First-principles data

With DFT (r2SCAN), we obtain for FeGeOS (space group No. 29) a mean atoms-in-molecules (AIM) charge on Fe of 1.17 e, a mean atoms-in-molecules (AIM) charge on Ge of 1.19 e, a mean atoms-in-molecules (AIM) charge on O of -1.30 e and a mean atoms-in-molecules (AIM) charge on S of -1.06 e. Calculations on CaRhGa3 (space group I4mm) with DFT (r2SCAN) yield a mean atoms-in-molecules (AIM) charge on Ca of 1.42 e, a mean atoms-in-molecules (AIM) charge on Rh of -1.16 e and a mean atoms-in-molecules (AIM) charge on Ga of -0.08 e.